Simulation summary

Q: What does r²SCAN give for an O atom (bonded to 1 In, 1 Ga and 1 Zn; 2.79 Å from the defect) at an O vacancy with one H 2.2 Å away (charge -1; as H on metal; the missing O was bonded to 1 Ga and 2 Zn; the metals nearest to the vacant site are Zn at 1.6 Å, Ga at 1.7 Å, Zn at 1.7 Å, Zn at 2.7 Å and Zn at 3.3 Å) in amorphous InGaZnO4 (a-InGaZnO4) (remark: such values missed their lab check; a learned potential made the glass; it may ionize in a larger cell; metals trap two of the electrons, and in HSE06 such forms are almost never as stable as charge +1)?
A: The quadrupole coupling C_Q of ¹⁷O is 3.93 MHz and the field-gradient asymmetry η is 0.36.

Task: estimate the r²SCAN result for an O atom (bonded to 2 In and 2 Ga at 1.91 to 2.44 Å) in amorphous indium-gallium oxide (1:1 In:Ga) (defect-free, quenched sample 6) (remark: such values missed their lab check; a learned potential made the glass; the sign means little, as η is near 1).
Answer: quadrupole coupling C_Q of ¹⁷O -2.29 MHz and field-gradient asymmetry η 0.92

Task: estimate the HSE06 on r²SCAN geometries result for an O atom (bonded to 2 In and 1 Ga; 2.29 Å from the defect) at interstitial H (charge -1; as a hydroxyl; nearest metals Ga at 2.5 Å, Ga at 2.7 Å, In at 2.7 Å, In at 2.7 Å and Zn at 2.8 Å) in amorphous In-Ga-Zn-O (In:Ga:Zn = 1:4:1) (remark: such values missed their lab check; a learned potential made the glass; metals trap two of the electrons, and in HSE06 such forms are almost never as stable as charge +1; includes a lasting rearrangement of the glass).
Answer: quadrupole coupling C_Q of ¹⁷O 5.86 MHz

Task: estimate the LAK on r²SCAN geometries result for an O atom (bonded to 2 In and 2 Zn; 2.94 Å from the defect) at an O vacancy (charge +2; the missing O was bonded to 2 In and 2 Zn; nearest metals Zn at 2.2 Å, In at 2.5 Å, Zn at 2.6 Å, In at 2.6 Å and Zn at 3.3 Å) in amorphous indium-zinc oxide (1:2 In:Zn) (remark: such values missed their lab check; a learned potential made the glass).
Answer: quadrupole coupling C_Q of ¹⁷O -2.32 MHz

Q: What does HSE06 on r²SCAN geometries give for an O atom (bonded to 3 Ga; 2.55 Å from the defect) at interstitial H (charge +1; as a hydroxyl; nearest metals Ga at 2.4 Å, Ga at 2.7 Å, Ga at 3.1 Å, Ga at 3.3 Å and Ga at 3.3 Å) in amorphous Ga2O3 (remark: such values missed their lab check; a learned potential made the glass)?
A: The quadrupole coupling C_Q of ¹⁷O is 3.90 MHz.

Q: What does r²SCAN give for an O atom (bonded to 1 In, 1 Ga and 2 Zn; 3.13 Å from the defect) at an O vacancy holding two H (charge +2; as one H on metal and a hydroxyl; the missing O was bonded to 3 In and 1 Zn; nearest metals In at 2.0 Å, Zn at 2.3 Å, In at 2.4 Å, In at 2.8 Å and Zn at 2.8 Å) in amorphous In-Ga-Zn-O (In:Ga:Zn = 2:1:3) (remark: such values missed their lab check; a learned potential made the glass)?
A: The quadrupole coupling C_Q of ¹⁷O is 2.51 MHz and the field-gradient asymmetry η is 0.19.

Q: What does HSE06 on r²SCAN geometries give for an O atom (bonded to 3 In and 1 Ga; 2.97 Å from the defect) at interstitial H (charge -1; as a hydroxyl; nearest metals In at 2.4 Å, Ga at 2.6 Å, In at 2.6 Å, In at 2.7 Å and In at 2.8 Å) in amorphous indium-gallium oxide (3:1 In:Ga) (remark: such values missed their lab check; a learned potential made the glass; it may ionize in a larger cell; metals trap two of the electrons, and in HSE06 such forms are almost never as stable as charge +1)?
A: The quadrupole coupling C_Q of ¹⁷O is -2.53 MHz.

Task: estimate the HSE06 on r²SCAN geometries result for an O atom (bonded to 4 In at 2.14 to 2.27 Å) in amorphous indium-zinc oxide (5:1 In:Zn) (defect-free, quenched sample 3) (remark: such values missed their lab check; a learned potential made the glass).
Answer: quadrupole coupling C_Q of ¹⁷O 1.89 MHz